Computed values

- gallium zinc oxide (amorphous, 1 Ga per 5 Zn), O atom (bonded to 1 Ga and 2 Zn; 2.98 Å from the defect) at an O vacancy (charge 0; the missing O was bonded to 1 Ga and 3 Zn; nearest metals Zn at 1.4 Å, Zn at 1.8 Å, Zn at 1.9 Å, Ga at 3.0 Å and Zn at 3.4 Å): HSE06 on r2SCAN geometries (remark: such values missed their lab check; a learned potential made the glass; includes a lasting rearrangement of the glass) electric quadrupole coupling constant C_Q of the O-17 nucleus -4.85 MHz
- wurtzite gallium nitride in P6₃mc, #186, interstitial ruthenium atom, charge +1, spin 1/2, about Cs symmetry, nucleus: Ru with 6 N at 2.21 to 2.50 Å and 6 Ga at 2.28 to 2.69 Å, part of the defect and with the most spin: PBEsol on HSE06 geometries (remark: transition-metal guests' couplings missed their lab check; this charge is never the stable one; the orbital term is left out, and may be large) ¹⁰¹Ru isotropic hyperfine constant 6.75 MHz, dipolar hyperfine coupling T of ruthenium-101 (A∥ = a_iso + 2T) -27.8 MHz
- fluorinated monoclinic HfO2(-111), with 18.3 F per nm², after adding 3.1 HF per nm², one impact of a neutral 25 eV Ar atom, at normal incidence onto a 0 K slab, aimed 0.1 Å from the highest Hf, flight line 0.82 Å from F (1.7 Å above the top) and 0.10 Å from Hf (at the top), depth below the top host atom, heights above it negative: r2SCAN molecular dynamics (remark: the total energy wasn't well conserved; one trajectory, not a mean) total kinetic energy of the slab atoms after 53 fs 11.13 eV, total kinetic energy of the slab atoms after 64.9 fs 10.53 eV, total kinetic energy of the slab atoms after 76.9 fs 9.92 eV, total kinetic energy of the slab atoms after 88.9 fs 8.30 eV, total kinetic energy of the slab atoms after 129.1 fs 8.64 eV, total kinetic energy of the slab atoms after 290.1 fs 8.27 eV
- amorphous In-Ga oxide (In:Ga = 2:1), O atom (bonded to 2 In and 1 Ga at 1.91 to 2.20 Å), defect-free, quenched sample 3: LAK on r2SCAN geometries (remark: such values missed their lab check; a learned potential made the glass) electric quadrupole coupling constant C_Q of the O-17 nucleus 3.72 MHz
- aqueous reaction H15FSi10 (SMILES F[SiH]1[SiH]2[SiH2][SiH]3[SiH2][SiH]([SiH2]2)[SiH2][SiH]1[SiH2]3) + HOCl → HCl + H15FOSi10 (SMILES F[SiH]1O[SiH]2[SiH2][SiH]3[SiH2][SiH]([SiH2]2)[SiH2][SiH]1[SiH2]3), solutes in molecular (undissociated) form, 1 M in pure water, implicit solvation only: LC-ωPBE-D3(BJ)/SMD//B3LYP-D4 (remark: checked against only a few measurements) Gibbs free energy of reaction at 25 °C -408.0 kJ/mol
- bare tetragonal SrTiO3(001), SrO-ended, ordered monolayer of the amine C6H7N (R-NH2 → RNH2*, R = phenyl): rev-vdW-DF2 (remark: this kind of calculation missed its lab check; at one density or more, protons moved, so the layer isn't quite the equation's product) surface coverage that minimizes the energy per molecule (out of 2.2, 3.3 and 4.95) 2.20 molecules/nm²
- Ru at the coincidence interface of Rh(111) with two sheets of graphene, 1 solute per 0.81 nm², 13:16 surface-cell coincidence, twist 13.9°, graphene strain -1.6% and -1.6%: RPBE+D4 (remark: the same calculation in r2SCAN missed its lab check; an idealized interface, with no sites tried inside the graphene; its dispersion energy is unsure; its electronic state is unsure) W_sep(with solute) − W_sep(clean) per solute atom (Rice-Wang, solute on the graphene fracture surface) 5.60 eV
- BN in F-43m, B on N's site, charge +4, atom: B with 3 N at 1.57 to 1.58 Å and 4 B at 1.87 to 2.06 Å, part of the defect: DFT-r2SCAN ground-state Bader charge of B 1.25 e, shift in the QTAIM atomic charge of B from its value in the defect-free crystal -0.94 e